DFT results

bare Ge(100), with buckled dimers (p(2×2)), etch step ClF3(g) → ClF2 (on 1 Ge) + F (on 1 Ge) (ClF3 breaking its Cl-F bond), 1.28 nm² cell by HSE06-D3(BJ)//r2SCAN+rVV10 (remark: its k-points omit Γ, so the gap may be too wide) -> calculated gap of the thin slab with its surface states (before the step) 0.75 eV, highest occupied level of the slab (before the step, relative to vacuum) -5.09 eV, lowest unoccupied level of the slab (before the step, relative to vacuum) -4.34 eV, calculated gap of the thin slab with its surface states (with the products adsorbed) 0.84 eV
HfF4(100) facet, reaction Hf* + 4 F* + Zn(C2H5)2(g) → Hf vacancy + HfF3(C2H5)(g) + ZnF(C2H5)(g) at a top Hf atom (originally bonded to 6 F), 1.52 nm² slab cell by HSE06-D3(BJ)//r2SCAN+rVV10 (remark: r2SCAN+rVV10 missed its lab check on which materials etch) -> overall reaction energy per atom removed 4.24 eV
dissociative ionization of gas-phase SiHClBr2 by electron impact to give SiHBr2⁺ + Cl + 2e⁻ by PBE0-D3(BJ)//ωB97X-D3(BJ) (remark: not checked against measurements) -> thermochemical threshold energy at 0 K 12.22 eV
Tl3Lu (#221), relaxed using the r2SCAN functional by PBEsol + Boltzmann transport with a constant relaxation time (remark: the same calculation in r2SCAN missed its lab check on Hall coefficients for a constant mean free path) -> ordinary weak-field Hall coefficient at 295 K (negative if electron-like) -2.49 ×10⁻¹⁰ m³/C
a-In-Zn-O (cation ratio In:Zn = 1:5), O atom (neighbours Zn at 1.98 Å (which has 4 O), Zn at 2.02 Å (4 O), In at 2.18 Å (6 O), In at 2.23 Å (6 O); 3.78 Å from the defect) at an O vacancy holding one H (charge +1; as H on metal; the missing O was bonded to 4 Zn; nearest metals Zn at 1.9 Å, Zn at 2.0 Å, Zn at 2.0 Å, Zn at 2.8 Å and Zn at 3.1 Å) by LAK ΔSCF on r2SCAN geometries (remark: not checked against measurements; a learned potential made the glass; without the cell's charged background, about 0.2 eV higher per unit of positive charge) -> core-level O 1s binding-energy shift (relative to its element's mean in the defect-free film) -0.08 eV
surface-hydroxylated m-HfO2(-111) (2.3 OH_t and 2.3 OH_br per nm²), O atom (bonded to H and P; donating an H bond to O; O-P 1.55 Å) of intact adsorbed BuPO3H2, surface coverage 0.76 nm⁻² by HSE06 ΔSCF on r2SCAN+rVV10 geometries (remark: not checked against measurements; at best metastable, as a reacted form is lower) -> core-level O 1s binding-energy shift (relative to O bonded to H and P in gaseous BuPO3H2) -2.09 eV
alpha-quartz SiO2 (P3221), Y on Si's site, net spin 1 μB at charge 0 and 0 μB at charge -1 by hybrid DFT (HSE06) (remark: it has rearranged away from the named sites) -> mass-weighted displacement ΔQ between the charge states (0/-1) 10.70 amu^½ Å, largest displacement of an atom between the charge states (0/-1) 0.92 Å
GaAs, W dopant on a Ga site, q = +1, S = 2/2, without phonon–carrier scattering, n_def = 1×10²⁰ cm⁻³ by PBEsol (partly with r2SCAN force constants) + T-matrix and Boltzmann transport (remark: the same calculation in r2SCAN missed its lab check on dopants that give free carriers; the defect's scattering is probably a little low; leaves out scattering by the defect's spin or reorientation) -> lattice thermal conductivity at 200 K 29.4 W/(m K), lattice thermal conductivity at 400 K 16.6 W/(m K), lattice thermal conductivity at 600 K 11.6 W/(m K)
gas-phase reaction TiCl2(OH)2 → TiCl(OH)2 + Cl by a collision-limit estimate on ωB97M(2)//PBE0-D3(BJ) (remark: not checked against measurements) -> log10 of an upper bound on the high-pressure rate constant in s⁻¹ (200 °C) -26.2, log10 of an upper bound on the high-pressure rate constant in s⁻¹ (300 °C) -18.6, log10 of an upper bound on the high-pressure rate constant in s⁻¹ (400 °C) -13.3
amorphous Si2N2O surface model with NH2, OH and NH groups at respective areal densities of 1.7, 3.4 and 3.4 nm⁻², B2H6 adsorbed, in-plane cell area 1.18 nm² by r2SCAN+rVV10 (remark: one patch of a glass that a learned potential made; the slab has a lower form) -> change in the cell's dipole moment on adsorption (positive if its positive end points outward) -0.04 e Å, zero-point correction to the adsorption energy 0.04 eV, harmonic entropy of adsorption (250 °C, 1 bar) -123 J/(mol K)
the gas-phase ion-pair formation e⁻ + AsH2(SH) → AsH(SH)⁺ + H⁻ + e⁻ by B2GP-PLYP-D3(BJ)//ωB97X-D3(BJ) (remark: not checked against measurements) -> thermochemical threshold energy at 0 K 10.28 eV
the gas-phase dissociation IrFCl3 → IrFCl2 + Cl by B2GP-PLYP-D3(BJ)//ωB97X-D3(BJ) (remark: not checked against measurements) -> bond dissociation energy at 0 K 2.43 eV